compound, symmetry, measured, theory, remark, result
CaMgAu2Al2, P-3m1, -, DFT (r2SCAN), -, Au–Al nearest-neighbor distance 2.56 Å; Mg–Al nearest-neighbor distance 2.92 Å; Ca–Au nearest-neighbor distance 3.32 Å
NiK₂F₅, P4/mmm, -, hybrid DFT (HSE06), -, calculated Eg^dir 3.70 eV
CaK₆Cl₈, Fm3̄m, -, r²SCAN+rVV10, -, CBM effective mass 0.48 mₑ
KN₂H₆I, C2/c, -, r²SCAN+rVV10 shifted to the HSE06 gap, -, long-wavelength refractive index 1.66; optical dielectric constant 2.77; real part of the complex refractive index at 589 nm 1.70; optical anisotropy Δn in the long-wavelength limit 0.048; birefringence value (Δn) at λ = 589 nm 0.054; Abbe number (νd) 31
AgHoRaS₃, C2/m, -, hybrid DFT (HSE06), 4f levels left out, calculated band gap 1.97 eV
FeK₂F₆, C2/m, -, r²SCAN+U, -, net magnetic moment μ 0.44 μB/atom
Be₃Pt₄Nb, P4/mmm, -, DFT (r2SCAN), -, Pt–Be nearest-neighbor distance 2.42 Å; Nb–Nb nearest-neighbor distance 2.80 Å
FeZnSr₂O₆, Fm3̄m, -, r²SCAN+U, -, 11 component of the elastic stiffness tensor in Voigt notation 221 GPa; 12 component of the elastic stiffness tensor in Voigt notation 96.6 GPa; 44 component of the elastic stiffness tensor in Voigt notation 71.9 GPa
copper(I) sulfide (Cu₂S), Imm2, Cu2S (orthorhombic): formation enthalpy -79.5 kJ/mol (298 K), DFT (r2SCAN), -, ΔHf -0.16 eV per atom
Cs2Li2ZrTe4, C222, -, r²SCAN+rVV10, -, ΔHf -1.24 eV per atom
uranium oxysulfide (UOS), P2₁3, -, DFT (r2SCAN), -, effective density of states for holes at T = 300 K 4.5e+20 cm⁻³; VB1–VB2 splitting in the spin channel of the VBM 0.02 eV; energy distance to the opposite-spin VBM 1.65 eV
PuCuBaS₃, Cmcm, -, DFT (r2SCAN), -, Vzz at the Ba nucleus 2.77 ×10²¹ V/m²; η of the EFG at Ba 0.58; magnitude of e²qQ/h at the Ba site 15.8 MHz; highest-frequency Ba NQR line 8.35 MHz; Vzz at the Cu nucleus -1.70 ×10²¹ V/m²; η of the EFG at Cu 0.44
Sr2ScWO6, P21/c, -, r²SCAN+U, -, conduction-band density-of-states effective mass 1.5 mₑ; conduction band effective density of states Nc at 300 K 4.6e+19 cm⁻³; spacing of the two lowest conduction bands in the spin channel of the CBM 0.00 eV; effective mass (holes) 4.0 mₑ; density-of-states mass md* for holes 11 mₑ; effective density of states for holes at T = 300 K 8.8e+20 cm⁻³
CoScSb, P6̄2m, -, DFT (r2SCAN), -, number of electrons in occupied 3d states per Sc atom 2.0; occupied Sc 3d band centre relative to EF -2.32 eV; number of electrons in occupied 3d states per Co atom 8.0; occupied Co 3d band centre relative to EF -1.83 eV; number of electrons in occupied 5s states per Sb atom 1.5; occupied Sb 5s band centre relative to EF -10.57 eV
CuEr₃SiS₇, P6₃, -, r²SCAN shifted to the HSE06 gap, -, ordinary refractive index at 589 nm 2.74; refractive index nc at 589 nm 2.65
CaCuSn2, P21/m, -, DFT (r2SCAN), -, ρλ product along the least favorable axis 60.3 ×10⁻¹⁶ Ω m²
CuRhY, Cmcm, -, DFT (r2SCAN), -, ΔHf -0.55 eV per atom
Zn₂Pd₈S, Immm, -, DFT (r2SCAN), -, perceptual lightness L* 81; CIE a* -2; colour coordinate b* 5; chroma C* 5
RuCr₃N, Pm3̄m, -, DFT (r2SCAN), -, ε2 at 0.5 eV excluding the intraband (Drude) term 69; ε2 at 0.75 eV excluding the intraband (Drude) term 48; ε2 at 1 eV excluding the intraband (Drude) term 50; ε2 at 1.25 eV excluding the intraband (Drude) term 46; ε2 at 1.5 eV excluding the intraband (Drude) term 41; ε2 at 2 eV excluding the intraband (Drude) term 30
YRuZn, Pnma, -, DFT (r2SCAN), -, number of electrons in occupied 4d states per Y atom 2.1; occupied Y 4d band centre relative to EF -2.03 eV; number of electrons in occupied 4d states per Ru atom 7.8; occupied Ru 4d band centre relative to EF -1.48 eV; number of electrons in occupied 3d states per Zn atom 9.9; occupied Zn 3d band centre relative to EF -6.97 eV
Zr₃Rb₄Te₁₆, C2/c, -, r²SCAN+rVV10, -, calculated band gap 1.14 eV
MnCu₃O₆, Cmmm, -, r²SCAN+U, -, ε1 at 633 nm 6.6; imaginary permittivity ε″ at 633 nm 11
AuCs₅PoO₂, P4/mmm, -, r²SCAN+rVV10, -, energy above the convex hull 0.0 meV per atom; cohesive energy (E_coh) 2.94 eV per atom; ρ 5.30 g/cm^3; SOC-corrected formation energy -1.155 eV per atom
Cu₄CoSc₅, P4/mmm, -, DFT (r2SCAN), -, average net Bader charge per Sc atom 1.48 e; average net Bader charge per Co atom -1.55 e; average net Bader charge per Cu atom -1.46 e
GaZnPtRh, F4̄3m, -, DFT (r2SCAN), -, perceptual lightness L* 74; CIE a* -3; colour coordinate b* 10; chroma C* 11
Ti₆O₁₁, P1̄, -, r²SCAN+U, -, electron effective mass along [11̄0] 1.1 mₑ; electron effective mass at 21° from the a axis 10 mₑ
Ce2AgS4, Fdd2, -, DFT (r2SCAN), -, Ce atomic magnetic moment μ(Ce) 0.59 μ_B
C₁₅H₁₇N₃O₄S, P2₁, -, r²SCAN+rVV10, -, electron effective mass at 3° from the a axis 45 mₑ
GaIrNiNb, I4̄m2, -, DFT (r2SCAN), -, cell volume per atom 14.2 A^3/atom
Ga₅Mo, P6₃22, -, DFT (r2SCAN), -, "Drude plasma frequency 3.90 eV; √⟨v_F²⟩ 8.22 ×10⁵ m/s; ρ0 × λ 27.1 ×10⁻¹⁶ Ω m²; plasma frequency along the direction where it is lowest 3.01 eV; ωp,max 4.28 eV; ρλ product along the best axis 23.0 ×10⁻¹⁶ Ω m²"
Au₃Pd₄Zr₂, C2/m, -, DFT (r2SCAN), -, N(EF) with SOC 0.42 per eV per atom
In₅I₆, C2/m, -, r²SCAN+rVV10, -, D(EF) 0.34 per eV per atom